Calculated properties

Q: What does HSE06 ΔSCF on r²SCAN+rVV10 geometries give for a surface N atom (bonded to 4 Si; 1.9 Å below the adsorbate-free surface's top heavy atom; one of 3 alike) beside intact adsorbed HNMe2 on bare (10-10)-oriented β-Si3N4 surface (coverage 0.76 per nm²) (remark: its lab check passed, but had no case like this; a bond of the surface opens)?
A: The core-level N 1s binding energy (from the vacuum level of the adsorbate-free surface, calibrated to one measured line) is 404.22 eV and the core-level N 1s binding-energy shift (relative to the substrate's own line) is 0.64 eV.

Q: What does HSE06 ΔSCF on r²SCAN+rVV10 geometries give for an N atom (in C12H31MoN4; bonded to C and Mo; one of 2 alike) of reacted Mo(NtBu)2(NMe2)2 (turned into C12H31MoN4 (with H from the slab, on O)) on Si(100)-(2×1), with one OH and one H on each dimer, and every OH on the same side of the row (coverage 0.42 per nm²) (remark: its lab check passed, but had no case like this; the surface is metastable, as it has a lower form; other products may be lower; less sure, as electrons probably drifted into a level that the hole pulls down)?
A: The core-level N 1s binding energy (from the vacuum level of the adsorbate-free surface, calibrated to one measured line) is 401.81 eV.

Q: What does RPBE ΔSCF on r²SCAN+rVV10 geometries give for an N atom (bonded to 3 H, and to Cu of the surface) of intact adsorbed NH3 on pristine Cu(100) (coverage 0.99 per nm²)?
A: The core-level N 1s binding energy (from the Fermi level, calibrated to one measured line) is 400.15 eV.

Q: What does HSE06 ΔSCF on r²SCAN+rVV10 geometries give for an N atom (in H6NSi2; bonded to 2 Si, and to Hf of the surface) of reacted trisilylamine (split into H6NSi2 (on Hf) and SiH3 (on O)) on F-terminated monoclinic HfO2(001) (7.6 bridging F/nm²) (coverage 0.95 per nm²) (remark: its lab check passed, but had no case like this; one of several forms of this termination; the surface is metastable, as it has a lower form; other products may be lower)?
A: The core-level N 1s binding energy (from the vacuum level of the adsorbate-free surface, calibrated to one measured line) is 402.36 eV.